Computed values

[HSE06 hybrid DFT] FeV3S4Cl4 (space group Cc): theoretical minimum direct energy gap = 1.71 eV
[HSE06 hybrid DFT] B3NO6 (space group P1): theoretical minimum direct energy gap = 2.43 eV
[r2SCAN meta-GGA] KAg(NO3)F (space group Imm2): theoretical minimum direct energy gap = 2.46 eV
[HSE06 hybrid DFT] YCdAsO (space group P4/nmm): theoretical minimum direct energy gap = 1.50 eV, theoretical density = 6.40 g/cm^3, decomposition energy ΔEd (compound minus competing phases) = 84 meV/atom
[r2SCAN meta-GGA] NaMgScWO6 (space group R3): theoretical minimum direct energy gap = 3.86 eV
[HSE06 hybrid DFT] Zr3N4 (space group Fd-3m): theoretical minimum direct energy gap = 1.78 eV; vs lab value: Zr3N4 (cubic (c-Zr3N4), I-43d): band gap 1.6 eV
[r2SCAN meta-GGA] Mo(N3)3 (space group Pm-3m): theoretical minimum direct energy gap = 1.25 eV, theoretical SOC-corrected band gap = 0.92 eV
[r2SCAN meta-GGA] PmScSiO5 (space group P-1) (remark: 4f levels left out): theoretical minimum direct energy gap = 4.88 eV
[HSE06 hybrid DFT] FeSe (iron selenide) (space group P42/mnm): theoretical minimum direct energy gap = 1.47 eV
[HSE06 hybrid DFT] ThVN3 (thorium vanadium nitride) (space group R3c): theoretical minimum direct energy gap = 2.13 eV
[HSE06 hybrid DFT] Li2Be4In5Al5Si8N24 (space group P1): theoretical minimum direct energy gap = 4.59 eV, theoretical density = 4.45 g/cm^3
[r²SCAN+U] Co2MnO4 (space group P4122): theoretical minimum direct energy gap = 1.09 eV
[HSE06 hybrid DFT] Li2C2O4·10H2O (space group P-1): theoretical minimum direct energy gap = 5.33 eV
[r²SCAN+U] ZnFeO2 (zinc iron oxide) (space group Pca21): theoretical minimum direct energy gap = 0.44 eV
[HSE06 hybrid DFT] HfGeS3 (space group Pnma): theoretical minimum direct energy gap = 1.62 eV, theoretical SOC-corrected band gap = 1.60 eV
[HSE06 hybrid DFT] Sr3IrO5 (strontium iridium oxide) (space group C2/c): theoretical minimum direct energy gap = 1.50 eV, theoretical density = 6.78 g/cm^3
[r²SCAN+U] In2MoO5 (indium molybdenum oxide) (space group P21/c): theoretical minimum direct energy gap = 1.27 eV
[r2SCAN meta-GGA] Sr4O2(SO4)S (space group P1): theoretical minimum direct energy gap = 3.03 eV
[HSE06 hybrid DFT] Cu2ZnO2 (space group P212121): theoretical minimum direct energy gap = 2.15 eV
[r²SCAN+rVV10] GaNbMoO7 (gallium niobium molybdenum oxide) (space group P3m1): theoretical minimum direct energy gap = 3.63 eV
[HSE06 hybrid DFT] Er6CoBr10 (erbium cobalt bromide) (space group P-1) (remark: 4f levels left out): theoretical minimum direct energy gap = 0.71 eV
[HSE06 hybrid DFT] GaAl(AsO4)2 (space group P21/m): theoretical minimum direct energy gap = 5.17 eV, theoretical density = 4.70 g/cm^3
[r2SCAN meta-GGA] MgTa2O4 (magnesium tantalum oxide) (space group Pm), NSP calculation: theoretical minimum direct energy gap = 0.82 eV
[HSE06 hybrid DFT] Li2AgF6 (lithium silver fluoride) (space group P-1): theoretical minimum direct energy gap = 3.11 eV
[HSE06 hybrid DFT] Mg6Sb3P (space group Ia-3): theoretical minimum direct energy gap = 1.58 eV
[HSE06 hybrid DFT] Tl(NO3)3 (space group R-3c): theoretical minimum direct energy gap = 3.01 eV, theoretical density = 2.68 g/cm^3, decomposition energy ΔEd (compound minus competing phases) = 7 meV/atom
[HSE06 hybrid DFT] Ba2Sr2BiSbTe (space group Pmc21): theoretical minimum direct energy gap = 0.41 eV
[r²SCAN+rVV10] MnZn2Ga2P4 (manganese zinc gallium phosphide) (space group P-421m): theoretical minimum direct energy gap = 0.96 eV
[r²SCAN+rVV10] GaSnSbSe5 (space group Pnma): theoretical minimum direct energy gap = 0.71 eV
[HSE06 hybrid DFT] SrF2 (strontium fluoride) (space group Amm2): theoretical minimum direct energy gap = 9.28 eV
[HSE06 hybrid DFT] intermetallic Fr4RbAu5 (space group I4/m): theoretical minimum direct energy gap = 2.19 eV, theoretical SOC-corrected band gap = 2.11 eV
[r²SCAN+rVV10] HfCO4 (space group P-1): theoretical minimum direct energy gap = 4.69 eV